Compound & Case & Functional & Remark & Result \\
\hline
Pca2₁ ZrO2 with 9.38% Pb on cation sites, compensated by vacancies on 4.69% of O sites & zero external stress, random alloy modelled by one Zr29Pb3O61 SQS & r2SCAN+rVV10 & - & CN_eff(Pb) 5.7; average bond length of Pb 2.427 Å; CN_eff(Zr) 6.4; average bond length of Zr 2.134 Å; CN_eff(O) 3.2; average bond length of O 2.140 Å \\
anatase-type TiO2 containing 2 interstitial H and 1 Ti-site Pb for every 8 formula units & most stable arrangement identified, P2 cell fully relaxed at 0 GPa & r2SCAN+rVV10 & not checked against measurements & CN_eff(Pb) 5.9; greatest distance of any Pb atom from its ideal site 0.16 Å; greatest distance of any O atom from its ideal site 1.01 Å; average H bond length 0.975 Å; shortest nearest-neighbour bond length at H sites 0.975 Å; CN_eff(H) 1 \\